LDA predicts that ordered Mg0.75Zn0.25Se0.25S0.5Te0.25 [C2, no. 5] (remark: doubtful: it includes the strain energy of another functional's geometry) has an energy relative to the Pmm2 ordering with 57% unlike pairs of -2.581 meV atom⁻¹.